Simulation summary

amorphous InGaZnO4 of low density (5.24 g/cm³), O atom (bonded to 3 Ga; 2.58 Å from the defect) at an O vacancy (charge +2; the missing O was bonded to 1 In and 2 Ga; nearest metals Ga at 1.9 Å, Ga at 2.2 Å, In at 2.7 Å, Ga at 3.2 Å and Zn at 3.5 Å) by DFT-r2SCAN (remark: such values missed their lab check; a learned potential made the glass) => ¹⁷O NMR quadrupolar coupling parameter C_Q 6.79 MHz, quadrupolar asymmetry parameter η_Q 0.36
a-InGaZnO (In:Ga:Zn = 1:3:6), O atom (neighbours Zn at 1.88 Å (which has 3 O), Ga at 1.97 Å (4 O), Zn at 2.04 Å (4 O), Zn at 2.07 Å (4 O); 2.38 Å from the defect) at an O vacancy (charge +2; the missing O was bonded to 1 Ga and 3 Zn; nearest metals Ga at 2.1 Å, Zn at 2.4 Å, Zn at 2.4 Å, Zn at 2.6 Å and Zn at 2.9 Å) by DFT-r2SCAN (remark: such values missed their lab check; a learned potential made the glass; includes a lasting rearrangement of the glass) => ¹⁷O NMR quadrupolar coupling parameter C_Q 1.52 MHz, quadrupolar asymmetry parameter η_Q 0.27
a-InGaZnO (In:Ga:Zn = 4:1:1), O atom (bonded to 4 In; 3.77 Å from the defect) at interstitial H (charge +1; as a hydroxyl; nearest metals In at 2.4 Å, In at 2.6 Å, In at 2.7 Å, Zn at 2.7 Å and In at 3.1 Å) by LAK on r²SCAN geometries (remark: such values missed their lab check; a learned potential made the glass) => ¹⁷O NMR quadrupolar coupling parameter C_Q 3.42 MHz
a-InGaZnO (In:Ga:Zn = 2:1:2), O atom (bonded to 1 In and 2 Ga; 1.61 Å from the defect) at interstitial H (charge -1; as a hydroxyl; nearest metals Zn at 2.4 Å, Ga at 2.5 Å, Ga at 2.6 Å, In at 2.8 Å and Ga at 2.8 Å) by LAK on r²SCAN geometries (remark: such values missed their lab check; a learned potential made the glass; the structure isn't a minimum in HSE06; it may ionize in a larger cell; metals trap two of the electrons, and in HSE06 such forms are almost never as stable as charge +1; includes a lasting rearrangement of the glass) => ¹⁷O NMR quadrupolar coupling parameter C_Q -3.38 MHz
amorphous In-Ga-Zn oxide (In:Ga:Zn = 2:1:3), O atom (bonded to 1 In and 3 Zn; 3.57 Å from the defect) at interstitial H (charge -1; as a hydroxyl; nearest metals Zn at 2.3 Å, Zn at 2.4 Å, Zn at 2.5 Å, In at 2.5 Å and Zn at 2.7 Å) by HSE06 on r²SCAN geometries (remark: such values missed their lab check; a learned potential made the glass; it may ionize in a larger cell; metals trap two of the electrons, and in HSE06 such forms are almost never as stable as charge +1; includes a lasting rearrangement of the glass) => ¹⁷O NMR quadrupolar coupling parameter C_Q -3.07 MHz
a-InGaZnO (In:Ga:Zn = 2:1:1), O atom (bonded to 2 In and 1 Ga; 3.18 Å from the defect) at an O vacancy (charge +2; the missing O was bonded to 1 In, 1 Ga and 1 Zn; nearest metals Ga at 2.1 Å, Zn at 2.1 Å, In at 2.3 Å, In at 3.7 Å and In at 3.8 Å) by HSE06 on r²SCAN geometries (remark: such values missed their lab check; a learned potential made the glass) => ¹⁷O NMR quadrupolar coupling parameter C_Q 5.87 MHz
amorphous In-Ga-Zn oxide (In:Ga:Zn = 3:1:2), O atom (bonded to 3 In and 1 Zn at 2.07 to 2.36 Å), defect-free, quenched sample 5 by LAK on r²SCAN geometries (remark: such values missed their lab check; a learned potential made the glass) => ¹⁷O NMR quadrupolar coupling parameter C_Q -2.94 MHz
amorphous In-Zn oxide (In:Zn = 5:1), O atom (bonded to 4 In; 3.09 Å from the defect) at an O vacancy (charge 0; the missing O was bonded to 3 In and 1 Zn; nearest metals In at 1.8 Å, Zn at 2.4 Å, In at 2.6 Å, In at 2.7 Å and In at 3.0 Å) by DFT-r2SCAN (remark: such values missed their lab check; a learned potential made the glass; it may ionize in a larger cell) => ¹⁷O NMR quadrupolar coupling parameter C_Q 2.53 MHz, quadrupolar asymmetry parameter η_Q 0.44
amorphous In-Ga-O with In:Ga = 2:1, O atom (bonded to 3 In and 1 Ga; 3.12 Å from the defect) at an O vacancy (charge 0; the missing O was bonded to 2 In and 1 Ga; nearest metals In at 1.7 Å, In at 1.7 Å, Ga at 2.6 Å, Ga at 3.1 Å and Ga at 3.3 Å) by DFT-r2SCAN (remark: such values missed their lab check; a learned potential made the glass; it may ionize in a larger cell) => ¹⁷O NMR quadrupolar coupling parameter C_Q -2.70 MHz, quadrupolar asymmetry parameter η_Q 0.80
amorphous form of In2O3, O atom (bonded to 4 In; 2.74 Å from the defect) at an O vacancy holding two H (charge 0; as two H on metals; the missing O was bonded to 4 In; nearest metals In at 1.8 Å, In at 2.4 Å, In at 2.5 Å, In at 3.1 Å and In at 3.7 Å) by DFT-r2SCAN (remark: such values missed their lab check; a learned potential made the glass) => ¹⁷O NMR quadrupolar coupling parameter C_Q -1.67 MHz, quadrupolar asymmetry parameter η_Q 0.56
a-InGaZnO (In:Ga:Zn = 3:1:1), O atom (bonded to 1 In, 2 Ga and 1 Zn at 1.89 to 2.21 Å), defect-free quenched configuration #4 by DFT-r2SCAN (remark: such values missed their lab check; a learned potential made the glass) => ¹⁷O NMR quadrupolar coupling parameter C_Q -3.15 MHz, quadrupolar asymmetry parameter η_Q 0.21
amorphous Ga-Zn-O with Ga:Zn = 1:2, O atom (bonded to 1 Ga and 2 Zn at 1.81 to 1.94 Å) (the lower in coupling of 2 such), defect-free quenched configuration #1 by HSE06 on r²SCAN geometries (remark: such values missed their lab check; a learned potential made the glass; the sign means little, as η is near 1) => ¹⁷O NMR quadrupolar coupling parameter C_Q -4.37 MHz
amorphous In-Zn oxide (In:Zn = 1:1), O atom (bonded to 3 In and 1 Zn at 1.98 to 2.18 Å), defect-free, quenched sample 1 by HSE06 on r²SCAN geometries (remark: such values missed their lab check; a learned potential made the glass) => ¹⁷O NMR quadrupolar coupling parameter C_Q 1.99 MHz
a-InGaZnO (In:Ga:Zn = 1:2:1), O atom (bonded to 2 In, 1 Ga and 1 Zn; to 2 In and 1 Ga without the defect; 3.14 Å from the defect) at interstitial H (charge -1; as H on metal; nearest metals Zn at 1.6 Å, Ga at 1.8 Å, In at 3.1 Å, Ga at 3.2 Å and Ga at 3.2 Å) by DFT-r2SCAN (remark: such values missed their lab check; a learned potential made the glass; usually not the lowest form at this charge; the sign means little, as η is near 1) => ¹⁷O NMR quadrupolar coupling parameter C_Q -3.37 MHz, quadrupolar asymmetry parameter η_Q 0.94
a-InGaZnO (In:Ga:Zn = 5:1:6), O atom (bonded to 2 In and 2 Zn; 3.46 Å from the defect) at interstitial H (charge +1; as a hydroxyl; nearest metals Zn at 2.6 Å, Ga at 2.7 Å, Zn at 2.8 Å, Zn at 2.8 Å and In at 2.9 Å) by LAK on r²SCAN geometries (remark: such values missed their lab check; a learned potential made the glass; the sign means little, as η is near 1) => ¹⁷O NMR quadrupolar coupling parameter C_Q -1.51 MHz
amorphous In-Ga-O with In:Ga = 1:2, O atom (bonded to 1 In and 2 Ga at 1.82 to 2.28 Å), defect-free quenched configuration #1 by r²SCAN with semicore states (remark: such values missed their lab check; a learned potential made the glass) => ¹⁷O NMR quadrupolar coupling parameter C_Q 5.25 MHz